Simulation summary

Within GGA-PBEsol, SbAuF6 (P-1) is found to have a unit-cell parameter a of 5.353 Å, a cell parameter along the b axis of 5.816 Å and a c-axis lattice parameter of 5.911 Å. The Ga_Zn defect (site 5 of 6) in MgZn6Te7 (R3m) (1 of 18 replaced) was studied in r2SCAN meta-GGA, where its unit-cell parameter a equals 4.371 Å, its c-axis lattice parameter equals 75.05 Å, its average nearest-neighbor distance at the 4-coordinate dopant site equals 2.771 Å and its change in cell volume per atom equals 1.010 %. Within r2SCAN meta-GGA, the P_S defect (4-fold site) in MgV4S8 (F-43m) (1 of 32 replaced) is found to have a unit-cell parameter a of 9.873 Å, an average nearest-neighbor distance at the 4-coordinate dopant site of 2.470 Å and a change in cell volume per atom of 0.129 %. Within r2SCAN meta-GGA, LaCuGa6 (P4/mmm) is found to have a unit-cell parameter a of 4.420 Å, a c-axis lattice parameter of 7.615 Å, a density of 6.930 g/cc, a nearest-neighbor distance averaged over all atoms of 2.622 Å and a mean nearest-neighbour (NN) distance of lanthanum for a coordination number of 16 of 3.356 Å.